First-principles data

r²SCAN + spin-orbit coupling run on orthorhombic HfNiSi [#62] (remark: The undoped crystal's own electrons and holes change the coefficient by 10 μV/K or more up to 10²⁰ per cm³ at 300 K, up to 10²¹ at 600 K and up to 10²¹ at 900 K, and the second set's often at heavier doping and lower temperature too. Those values, of which some even have their sign reversed, hang on the overlap, and on giving electrons and holes the same relaxation time. HSE06 gives these bands no gap) finished: intrinsic carrier concentration ni at T = 300 K = 1.9e+20 per cm³, intrinsic carrier concentration ni at T = 600 K = 3.7e+20 per cm³, intrinsic carrier concentration ni at T = 900 K = 6.8e+20 per cm³
HSE06 + spin-orbit coupling run on Li8Pb3 [R-3m] finished: intrinsic carrier concentration ni at T = 300 K = 3e+21 per cm³, intrinsic carrier concentration ni at T = 600 K = 3e+21 per cm³, intrinsic carrier concentration ni at T = 900 K = 3e+21 per cm³
r²SCAN + spin-orbit coupling run on orthorhombic PbO2 [#62] (remark: The undoped crystal's own electrons and holes change the coefficient by 10 μV/K or more up to 10²¹ per cm³ at 300 K, up to 10²¹ at 600 K and up to 10²¹ at 900 K, and the second set's often at heavier doping and lower temperature too. Those values, of which some even have their sign reversed, hang on the overlap, and on giving electrons and holes the same relaxation time. r2SCAN can close a real gap. HSE06 gives these bands a gap of 0.50 eV) finished: intrinsic carrier concentration ni at T = 300 K = 1.7e+19 per cm³, intrinsic carrier concentration ni at T = 600 K = 4.2e+19 per cm³, intrinsic carrier concentration ni at T = 900 K = 8e+19 per cm³
r²SCAN + spin-orbit coupling run on triclinic PtSi3P2 [#1] (remark: The undoped crystal's own electrons and holes change the coefficient by 10 μV/K or more up to 10¹⁹ per cm³ at 900 K, and the second set's often at heavier doping and lower temperature too. Those values hang on the gap, and on giving electrons and holes the same relaxation time. r2SCAN usually makes a gap too narrow. HSE06 gives these bands a gap of 1.00 eV) finished: intrinsic carrier concentration ni at T = 600 K = 3.8e+16 per cm³, intrinsic carrier concentration ni at T = 900 K = 8.7e+17 per cm³
r²SCAN + spin-orbit coupling run on monoclinic SrRh2(SeO3)4 [#10] finished: intrinsic carrier concentration ni at T = 900 K = 1.9e+16 per cm³
HSE06 + spin-orbit coupling run on AgCuZrTe3 [C2/m] finished: intrinsic carrier concentration ni at T = 300 K = 6.4e+14 per cm³, intrinsic carrier concentration ni at T = 600 K = 3.5e+17 per cm³, intrinsic carrier concentration ni at T = 900 K = 3.9e+18 per cm³
HSE06 + spin-orbit coupling run on tetragonal Y2Ti2O5S2 [#139] finished: intrinsic carrier concentration ni at T = 900 K = 1.2e+15 per cm³
r²SCAN + spin-orbit coupling run on orthorhombic Ba3MgGe2 [#72] (remark: The undoped crystal's own electrons and holes change the coefficient by 10 μV/K or more up to 10¹⁹ per cm³ at 600 K and up to 10²⁰ at 900 K, and the second set's often at heavier doping and lower temperature too. Those values, of which some even have their sign reversed, hang on the gap, and on giving electrons and holes the same relaxation time. r2SCAN usually makes a gap too narrow. HSE06 gives these bands a gap of 0.46 eV) finished: intrinsic carrier concentration ni at T = 300 K = 5.4e+16 per cm³, intrinsic carrier concentration ni at T = 600 K = 3.7e+18 per cm³, intrinsic carrier concentration ni at T = 900 K = 2.3e+19 per cm³
r²SCAN + spin-orbit coupling run on tetragonal Cu2BeSiS4 [#121] finished: intrinsic carrier concentration ni at T = 900 K = 2.4e+15 per cm³
HSE06 run on PbFCl-type NdSeF finished: intrinsic carrier concentration ni at T = 900 K = 1.3e+15 per cm³
r²SCAN + spin-orbit coupling run on orthorhombic BiInSe3 [#36] (remark: The undoped crystal's own electrons and holes change the coefficient by 10 μV/K or more up to 10¹⁸ per cm³ at 900 K, and the second set's often at heavier doping and lower temperature too. Those values hang on the gap, and on giving electrons and holes the same relaxation time. r2SCAN usually makes a gap too narrow. HSE06 gives these bands a gap of 1.15 eV) finished: intrinsic carrier concentration ni at T = 600 K = 3.7e+15 per cm³, intrinsic carrier concentration ni at T = 900 K = 2.4e+17 per cm³
r²SCAN + spin-orbit coupling run on tetragonal BaCdAsF [#129] finished: intrinsic carrier concentration ni at T = 600 K = 3e+14 per cm³, intrinsic carrier concentration ni at T = 900 K = 3e+16 per cm³
r²SCAN + spin-orbit coupling run on ThCr2B6 [Immm] (remark: The undoped crystal's own electrons and holes change the coefficient by 10 μV/K or more up to 10²¹ per cm³ at 300 K, up to 10²¹ at 600 K and up to 10²¹ at 900 K, and the second set's often at heavier doping and lower temperature too. Those values hang on the overlap, and on giving electrons and holes the same relaxation time. r2SCAN can close a real gap) finished: intrinsic carrier concentration ni at T = 300 K = 2.6e+21 per cm³, intrinsic carrier concentration ni at T = 600 K = 2.7e+21 per cm³, intrinsic carrier concentration ni at T = 900 K = 3.1e+21 per cm³
r²SCAN + spin-orbit coupling run on tetragonal Ca4Bi2Te [#122] (remark: The undoped crystal's own electrons and holes change the coefficient by 10 μV/K or more up to 10¹⁸ per cm³ at 900 K, and the second set's often at heavier doping and lower temperature too. Those values hang on the gap, and on giving electrons and holes the same relaxation time. r2SCAN usually makes a gap too narrow. HSE06 gives these bands a gap of 1.19 eV) finished: intrinsic carrier concentration ni at T = 600 K = 7.3e+15 per cm³, intrinsic carrier concentration ni at T = 900 K = 3.9e+17 per cm³
HSE06 + spin-orbit coupling run on orthorhombic Cs2SiAs2 [#72] finished: intrinsic carrier concentration ni at T = 900 K = 3.2e+15 per cm³
r²SCAN + spin-orbit coupling run on Hg4SeS3 [Pmn21] (remark: The undoped crystal's own electrons and holes change the coefficient by 10 μV/K or more up to 10¹⁹ per cm³ at 300 K, up to 10²⁰ at 600 K and up to 10²⁰ at 900 K, and the second set's often at heavier doping and lower temperature too. Those values, of which some even have their sign reversed, hang on the overlap, and on giving electrons and holes the same relaxation time. r2SCAN can close a real gap) finished: intrinsic carrier concentration ni at T = 300 K = 1.8e+18 per cm³, intrinsic carrier concentration ni at T = 600 K = 6.1e+18 per cm³, intrinsic carrier concentration ni at T = 900 K = 1.4e+19 per cm³
r²SCAN + spin-orbit coupling run on monoclinic Cu2Ga2TeSe3 [#5] (remark: The undoped crystal's own electrons and holes change the coefficient by 10 μV/K or more up to 10¹⁸ per cm³ at 600 K and up to 10¹⁹ at 900 K, and the second set's often at heavier doping and lower temperature too. Those values, of which some even have their sign reversed, hang on the gap, and on giving electrons and holes the same relaxation time. r2SCAN usually makes a gap too narrow. HSE06 gives these bands a gap of 1.22 eV) finished: intrinsic carrier concentration ni at T = 300 K = 1.3e+14 per cm³, intrinsic carrier concentration ni at T = 600 K = 7.3e+16 per cm³, intrinsic carrier concentration ni at T = 900 K = 8.8e+17 per cm³
HSE06 + spin-orbit coupling run on tetragonal NaCuSe [#129] finished: intrinsic carrier concentration ni at T = 600 K = 2.6e+14 per cm³, intrinsic carrier concentration ni at T = 900 K = 2.5e+16 per cm³
HSE06 + spin-orbit coupling run on tetragonal Sc2Rh5GaB2 [#127] finished: intrinsic carrier concentration ni at T = 300 K = 1.1e+21 per cm³, intrinsic carrier concentration ni at T = 600 K = 1.2e+21 per cm³, intrinsic carrier concentration ni at T = 900 K = 1.3e+21 per cm³
r²SCAN + spin-orbit coupling run on antiperovskite Ni3InN (remark: The undoped crystal's own electrons and holes change the coefficient by 10 μV/K or more up to 10²¹ per cm³ at 300 K, up to 10²¹ at 600 K and up to 10²¹ at 900 K, and the second set's often at heavier doping and lower temperature too. Those values hang on the overlap, and on giving electrons and holes the same relaxation time. r2SCAN can close a real gap. HSE06 gives these bands no gap) finished: intrinsic carrier concentration ni at T = 300 K = 2e+21 per cm³, intrinsic carrier concentration ni at T = 600 K = 2.1e+21 per cm³, intrinsic carrier concentration ni at T = 900 K = 2.4e+21 per cm³
HSE06 + spin-orbit coupling run on monoclinic YAgSn2Se4 [#10] finished: intrinsic carrier concentration ni at T = 600 K = 9.6e+15 per cm³, intrinsic carrier concentration ni at T = 900 K = 4.5e+17 per cm³
r²SCAN + spin-orbit coupling run on orthorhombic BaSn2O3 [#74] (remark: The undoped crystal's own electrons and holes change the coefficient by 10 μV/K or more up to 10¹⁸ per cm³ at 900 K, and the second set's often at heavier doping and lower temperature too. Those values hang on the gap, and on giving electrons and holes the same relaxation time. r2SCAN usually makes a gap too narrow. HSE06 gives these bands a gap of 1.28 eV) finished: intrinsic carrier concentration ni at T = 600 K = 7.7e+15 per cm³, intrinsic carrier concentration ni at T = 900 K = 3e+17 per cm³
HSE06 + spin-orbit coupling run on HgZnS2 [Pmn21] finished: intrinsic carrier concentration ni at T = 900 K = 3.3e+15 per cm³
r²SCAN + spin-orbit coupling run on antifluorite Mg2Sn [Fm-3m] (remark: The undoped crystal's own electrons and holes change the coefficient by 10 μV/K or more up to 10¹⁹ per cm³ at 300 K, up to 10²⁰ at 600 K and up to 10²⁰ at 900 K, and the second set's often at heavier doping and lower temperature too. Those values, of which some even have their sign reversed, hang on the gap, and on giving electrons and holes the same relaxation time. r2SCAN usually makes a gap too narrow. HSE06 gives these bands a gap of 0.03 eV) finished: intrinsic carrier concentration ni at T = 300 K = 4.2e+18 per cm³, intrinsic carrier concentration ni at T = 600 K = 2e+19 per cm³, intrinsic carrier concentration ni at T = 900 K = 5e+19 per cm³